1. Ti3Co2Ni2Si5 (space group Pmm2), +2% biaxial strain in the (001) plane: DFT-PBE maximum first-shell bond length around titanium 2.987 Å, lattice strain Δd/d_0 of the (001) planes -1.854 %
2. ZrTiSiGe (space group Pm), [010] axis strained uniaxially by -1.6%: DFT-PBEsol maximum first-shell bond length around titanium 2.921 Å, mean lateral strain ε_lat 0.511 %
3. Ti8CN3 (space group P2/m), external pressure of 6 GPa: DFT-r2SCAN maximum first-shell bond length around titanium 2.082 Å, volume strain ε_V -2.680 %
4. SrPbHfTiO6 (space group Pmmm): DFT-PBEsol maximum first-shell bond length around titanium 2.015 Å